Simulation summary

When an In atom (with a share of the trapped electrons; neighbours O at 2.08, 2.17 and 2.26 Å; nearest metal Ga at 2.64 Å; 1.57 Å from the defect) at an O vacancy holding one H (charge -1; as H on metal; the missing O was bonded to 1 In, 1 Ga and 1 Zn; nearest metals In at 1.6 Å, Ga at 1.7 Å, Zn at 2.5 Å, Zn at 2.7 Å and Ga at 3.7 Å) in amorphous InGaZnO4 is calculated with r2SCAN ΔSCF (remark: not checked against measurements; a learned potential made the glass; metals trap two of the electrons, and in HSE06 such forms are almost never as stable as charge +1; without the cell's charged background, about 0.2 eV higher per unit of positive charge), the In 3d chemical shift in binding energy, referenced to the average of all In sites in the defect-free film is -0.06 eV.